We ran PBEsol on Ga2B4GeP5 [P3m1] (far pair) (remark: doubtful) and found that its pair interaction energy E_int (negative values indicate attraction) is -0.203 eV.
When monoclinic Y2Sc4In2CN7 [Cm] (close dopant pair) is calculated with PBE, the pair interaction energy E_int (negative values indicate attraction) is -0.383 eV.
We ran LDA on triclinic Zr3Ti10Mo2N15 [P1] (close dopant pair) (remark: doubtful: it includes the strain energy of another functional's geometry) and found that its pair interaction energy E_int (negative values indicate attraction) is 0.112 eV.
We ran LDA on triclinic Cd2YZn5O8 [P1] (large pair separation) (remark: doubtful: it includes the strain energy of another functional's geometry) and found that its pair interaction energy E_int (negative values indicate attraction) is 0.915 eV.
We ran CHGNet 0.3.0 (machine-learned potential) on triclinic Al6InGeP6As2 [P1] (close dopant pair) and found that its pair interaction energy E_int (negative values indicate attraction) is 0.006 eV.
When cubic Sc8Al7Au [Fd-3m] (large pair separation) is calculated with r2SCAN (remark: doubtful), the pair interaction energy E_int (negative values indicate attraction) is 0.112 eV.
When monoclinic Y4Sc2In2SN7 [Cm] (close dopant pair) is calculated with PET-OMat-S (machine-learned potential), the pair interaction energy E_int (negative values indicate attraction) is -0.260 eV.
When tetragonal Sr8H8Br7Cl [P4mm] (large pair separation) is calculated with SevenNet-l3i5+D3(BJ) (machine-learned potential), the pair interaction energy E_int (negative values indicate attraction) is -0.006 eV.
When monoclinic Ti2Sn2AsSe7 [Cm] (close dopant pair) is calculated with PET-MAD-S 1.6 (machine-learned potential) (remark: doubtful: it includes the strain energy of another functional's geometry), the pair interaction energy E_int (negative values indicate attraction) is -0.482 eV.
We ran LDA on monoclinic Ge3Sc6Sb6As2Te19 [Cm] (close dopant pair) and found that its pair interaction energy E_int (negative values indicate attraction) is -0.947 eV.
When rhombohedral Si7Sb [R3m] (close dopant pair) is calculated with MACE-MPA-0 (machine-learned potential), the pair interaction energy E_int (negative values indicate attraction) is 0.154 eV.
We ran PBEsol on monoclinic Sc6Ga2CN7 [Cm] (close dopant pair) (remark: doubtful: it includes the strain energy of another functional's geometry) and found that its pair interaction energy E_int (negative values indicate attraction) is -0.878 eV.
We ran r2SCAN on InGa7As7Se [P1] (close pair) (remark: doubtful: it includes the strain energy of another functional's geometry) and found that its pair interaction energy E_int (negative values indicate attraction) is 0.084 eV.
We ran PBEsol on monoclinic Na5MgAg2O4 [C2] (large pair separation) (remark: doubtful: the reference from which the result counts may be unsound) and found that its pair interaction energy E_int (negative values indicate attraction) is 0.154 eV.
We ran PBE+D3(BJ) on trigonal W4PS5Se2 [P3m1] (close dopant pair) and found that its pair interaction energy E_int (negative values indicate attraction) is 0.191 eV.
We ran GFN1-xTB (tight binding) on triclinic BiSi15 [P1] (large pair separation) and found that its pair interaction energy E_int (negative values indicate attraction) is 0.107 eV.
We ran PBE+D3 on monoclinic Ga12SbTe8Se3 [Cm] (close dopant pair) (remark: doubtful: it includes the strain energy of another functional's geometry) and found that its pair interaction energy E_int (negative values indicate attraction) is -0.065 eV.
When monoclinic Zn15P2S13 [Cm] (middle dopant–dopant configuration) is calculated with r2SCAN (remark: doubtful), the pair interaction energy E_int (negative values indicate attraction) is -0.070 eV.
We ran GFN1-xTB (tight binding) on Ge9Si25P2 [Cm] (close pair) and found that its pair interaction energy E_int (negative values indicate attraction) is -0.561 eV.
When orthorhombic Mg3Ni18Pt2B6 [Fmm2] (middle dopant–dopant configuration) is calculated with r2SCAN, the pair interaction energy E_int (negative values indicate attraction) is -0.082 eV.
When orthorhombic Si7P [Amm2] (middle dopant–dopant configuration) is calculated with r2SCAN, the pair interaction energy E_int (negative values indicate attraction) is 0.081 eV.
When trigonal Zn7InS8 [P3m1] (large pair separation) is calculated with PBE (remark: doubtful: it includes the strain energy of another functional's geometry), the pair interaction energy E_int (negative values indicate attraction) is -0.610 eV.
We ran r2SCAN on monoclinic Pb7SbS8 [Cm] (close dopant pair) (remark: doubtful: it includes the strain energy of another functional's geometry) and found that its pair interaction energy E_int (negative values indicate attraction) is 0.026 eV.
When monoclinic Nb2W2Al11Zn [Cm] (close dopant pair) is calculated with PET-OMAD-S (machine-learned potential), the pair interaction energy E_int (negative values indicate attraction) is 0.144 eV.
When Mg4Zn2O5Cl [P3m1] (far pair) is calculated with SCAN (remark: doubtful: it includes the strain energy of another functional's geometry), the pair interaction energy E_int (negative values indicate attraction) is 0.414 eV.
When monoclinic B11SiAs2 [Cm] (middle dopant–dopant configuration) is calculated with PET-MAD-S 1.6+D3(BJ) (machine-learned potential) (remark: doubtful: the cells may differ in a second way, such as a distortion that only some of them made, so their differences needn't come from the stated change), the pair interaction energy E_int (negative values indicate attraction) is 1.662 eV.
We ran MACE-MPA-0 (machine-learned potential) on monoclinic ordered Sc4.5Al4.5SN8 [Cm] (middle dopant–dopant configuration) and found that its pair interaction energy E_int (negative values indicate attraction) is -1.303 eV.
When rhombohedral Cd9TeSe8 [R3m] (large pair separation) is calculated with SevenNet-l3i5 (machine-learned potential), the pair interaction energy E_int (negative values indicate attraction) is -0.016 eV.
We ran GFN1-xTB (tight binding) on tetragonal ordered GaSb0.125As0.875 [P-4m2] (large pair separation) and found that its pair interaction energy E_int (negative values indicate attraction) is 0.021 eV.
We ran r2SCAN on triclinic Sr6Si4Sb7Se [P-1] (middle dopant–dopant configuration) and found that its pair interaction energy E_int (negative values indicate attraction) is -0.001 eV.
We ran PBE+D3 on monoclinic Al7SnTe2Se2S4 [Cm] (large pair separation) (remark: doubtful: it includes the strain energy of another functional's geometry) and found that its pair interaction energy E_int (negative values indicate attraction) is 0.106 eV.
When triclinic Ge3Si12P [P1] (middle dopant–dopant configuration) is calculated with GFN1-xTB (tight binding), the pair interaction energy E_int (negative values indicate attraction) is -0.230 eV.